Calculated properties

We ran r²SCAN+rVV10 on a surface Si atom (bonded to 3 Si, and to N of the adsorbate; 0.2 Å below the adsorbate-free surface's top heavy atom) beside the adsorbed product of the step HfCp(NMe2)3 → Hf(C5H5)(NMe2)2* + NMe2* on bare Si(100), with buckled dimers (p(2×2)) (coverage 0.85 per nm²) (remark: the product may have lower forms) and found that its minimum Si–Si bond length is 2.36 Å, its Si-Si bond length (max) is 2.40 Å and its Si(surface)-N(adsorbate) bond distance is 1.75 Å. We ran RPBE//r²SCAN+rVV10 on the reaction PH3(g) → PH2* + H* (dissociative adsorption; PH2 goes to the Si atom and H to the Ge atom) at the two atoms of one dimer (bare Si and bare Ge) on otherwise H-saturated Si(001)(2×1) (2.36 nm² cell) (remark: not checked against measurements) and found that its adsorption energy prior to reaction, negative for binding is -0.63 eV and its energy of reaction, from isolated reactants to product is -1.45 eV. When a C atom (bonded to 2 H, N and C) of intact adsorbed BuNH2 on a-Al2O3 with OH coverage of 7.2 nm⁻² (coverage 0.90 per nm²) is calculated with r²SCAN ΔSCF on r²SCAN+rVV10 geometries (remark: not checked against measurements; one small patch, and a learned potential made the glass; the surface is metastable, as it has a lower form), the core-level C 1s binding-energy shift (relative to C bonded to 2 H, N and C in gaseous BuNH2) is 0.44 eV, the initial-state part of the C 1s shift (relative to C bonded to 2 H, N and C in gaseous BuNH2) is 1.39 eV and the final-state (screening) part of the C 1s shift (relative to C bonded to 2 H, N and C in gaseous BuNH2) is -0.95 eV. When the V(N)–C(Si) complex in beta-trisilicon tetranitride (#176) (charge 0, spin 1/2, on the N site with 3 Si at a mean 1.73 Å, about Cs symmetry, nucleus: Si with 4 N at 1.72 to 1.78 Å, 2.83 Å from the atom with the most spin, mean of 2 alike) is calculated with DD-PBE0 on HSE06 geometries, the atomic spin population (Voronoi partitioning) is 0.012 electrons. When a zinc atom occupying a boron lattice site in cubic boron nitride (q = +1, S = 2/2, without phonon–carrier scattering, n_def = 1×10²⁰ cm⁻³) is calculated with PBEsol (partly with r²SCAN force constants) + T-matrix and Boltzmann transport (remark: the same calculation in r2SCAN missed its lab check on dopants that give free carriers; leaves out scattering by the defect's spin or reorientation; rough, as its spin state depends on the k-points), the mean phonon-defect scattering rate τ⁻¹ at 3 THz from the mass perturbation VM alone is 0.55 ns⁻¹, the mean phonon-defect scattering rate τ⁻¹ at 4 THz from the mass perturbation VM alone is 2.2 ns⁻¹, the mean phonon-defect scattering rate τ⁻¹ at 6 THz from the mass perturbation VM alone is 24 ns⁻¹, the mean phonon-defect scattering rate τ⁻¹ at 8 THz from the mass perturbation VM alone is 300 ns⁻¹, the mean phonon-defect scattering rate τ⁻¹ at 12 THz from the mass perturbation VM alone is 110 ns⁻¹ and the mean phonon-defect scattering rate τ⁻¹ at 16 THz from the mass perturbation VM alone is 68 ns⁻¹. We ran ωB97M-V//ωB97X-D3(BJ) on the gas-phase dissociative electron attachment e⁻ + SiFI3 → SiFI2 + I⁻ (remark: not checked against measurements) and found that its thermodynamic threshold energy at 0 K is 0.04 eV. We ran B3LYP-D4/C-PCM with no outer waters on [In(C2H8N2)(H2O)4]3+ in water (octahedral, singlet, ligand bound by 2 amine N; ligand, in any protonation state: ethylenediamine) and found that its highest harmonic vibrational frequency is 3799 cm-1. We ran rev-vdW-DF2 on the reaction Al(N(CH3)3)* → Al* + N(CH3)3* on Rh(111) precovered with 11.9 AlF per nm² (1.01 nm² cell) (remark: this method puts whole depositions too far uphill; the layer rearranges into a higher form than its reference, and a lower one may exist; the search may have missed a lower arrangement of the layer) and found that its ΔE_rxn (species adsorbed separately) is 0.12 eV.